Calculated properties

gallium zinc oxide (amorphous, 2 Ga per 1 Zn), O atom (of those within 4 Å) whose 1s level changes most at an O vacancy (charge +2) by HSE06 on r²SCAN geometries (remark: such values missed their lab check; a learned potential made the glass; some sites include a lasting rearrangement of the glass) -> size of the quadrupole coupling C_Q of ¹⁷O (mean over 34 sites) 5.15 MHz, size of the quadrupole coupling C_Q of ¹⁷O (lowest of 34 sites) 2.36 MHz, size of the quadrupole coupling C_Q of ¹⁷O (highest of 34 sites) 7.48 MHz, scatter (1σ) of the size of the quadrupole coupling C_Q of ¹⁷O (over 34 sites) 1.30 MHz, size of the quadrupole coupling C_Q of ¹⁷O (mean over the 14 sites where it's bonded to 2 Ga and 1 Zn) 5.48 MHz, size of the quadrupole coupling C_Q of ¹⁷O (mean over the 3 sites where it's bonded to 2 Ga and 2 Zn) 2.72 MHz
amorphous InGaZnO4 (cooled at 3 K/ps), O atom (of those within 4 Å) whose 1s level changes most at an O vacancy holding one H (charge -1; with two electrons trapped on metals) by HSE06 on r²SCAN geometries (remark: such values missed their lab check; a learned potential made the glass; some sites may ionize in a larger cell; some sites include a lasting rearrangement of the glass; most sites are probably less stable than at charge +1) -> size of the quadrupole coupling C_Q of ¹⁷O (mean over 29 sites) 4.14 MHz, size of the quadrupole coupling C_Q of ¹⁷O (lowest of 29 sites) 1.92 MHz, size of the quadrupole coupling C_Q of ¹⁷O (highest of 29 sites) 6.47 MHz, scatter (1σ) of the size of the quadrupole coupling C_Q of ¹⁷O (over 29 sites) 1.36 MHz, size of the quadrupole coupling C_Q of ¹⁷O (mean over the 3 sites where it's bonded to 2 Ga and 1 Zn) 4.20 MHz, size of the quadrupole coupling C_Q of ¹⁷O (mean over the 3 sites where it's bonded to 1 Ga and 2 Zn) 5.39 MHz
amorphous Ga2O3, hydroxyl's O at interstitial H (charge +1) by LAK on r²SCAN geometries (remark: such values missed their lab check; a learned potential made the glass; some sites include a lasting rearrangement of the glass) -> size of the quadrupole coupling C_Q of ¹⁷O (mean over 31 sites) 6.24 MHz, size of the quadrupole coupling C_Q of ¹⁷O (lowest of 31 sites) 3.43 MHz, size of the quadrupole coupling C_Q of ¹⁷O (highest of 31 sites) 8.03 MHz, scatter (1σ) of the size of the quadrupole coupling C_Q of ¹⁷O (over 31 sites) 0.97 MHz, size of the quadrupole coupling C_Q of ¹⁷O (mean over the 26 sites where it's bonded to 2 Ga) 6.48 MHz, size of the quadrupole coupling C_Q of ¹⁷O (mean over the 5 sites where it's bonded to 3 Ga) 5.00 MHz
indium gallium oxide (amorphous, 1 In per 1 Ga), O atom (of those within 4 Å) whose 1s level changes most at an O vacancy holding one H (charge +1) by DFT (r2SCAN) (remark: such values missed their lab check; a learned potential made the glass; some sites aren't minima in HSE06; some sites include a lasting rearrangement of the glass) -> size of the quadrupole coupling C_Q of ¹⁷O (mean over 24 sites) 4.03 MHz, size of the quadrupole coupling C_Q of ¹⁷O (lowest of 24 sites) 1.04 MHz, size of the quadrupole coupling C_Q of ¹⁷O (highest of 24 sites) 6.69 MHz, scatter (1σ) of the size of the quadrupole coupling C_Q of ¹⁷O (over 24 sites) 1.66 MHz, size of the quadrupole coupling C_Q of ¹⁷O (mean over the 4 sites where it's bonded to 3 Ga) 5.49 MHz, size of the quadrupole coupling C_Q of ¹⁷O (mean over the 5 sites where it's bonded to 2 In and 1 Ga) 5.78 MHz
amorphous In-Ga-Zn oxide (In:Ga:Zn = 5:1:6), hydroxyl's O at interstitial H (charge -1; with two electrons trapped on metals) by HSE06 on r²SCAN geometries (remark: such values missed their lab check; a learned potential made the glass; most sites may ionize in a larger cell; some sites aren't minima in HSE06; most sites include a lasting rearrangement of the glass; most sites are probably less stable than at charge +1) -> size of the quadrupole coupling C_Q of ¹⁷O (mean over the 8 sites where it's bonded to 1 In and 1 Zn) 6.02 MHz, size of the quadrupole coupling C_Q of ¹⁷O (mean over the 7 sites where it's bonded to 1 In and 2 Zn) 5.48 MHz
In-Ga-Zn oxide (amorphous, 1:2:1 metal atomic ratio), O atom (of those within 4 Å) whose 1s level changes most at interstitial H (charge -1) by HSE06 on r²SCAN geometries (remark: such values missed their lab check; a learned potential made the glass; most sites include a lasting rearrangement of the glass; most sites probably have a lower form) -> size of the quadrupole coupling C_Q of ¹⁷O (mean over the 4 sites where it's bonded to 1 In, 2 Ga and 1 Zn) 2.96 MHz, size of the quadrupole coupling C_Q of ¹⁷O (mean over the 3 sites where it's bonded to 1 In, 1 Ga and 1 Zn) 5.10 MHz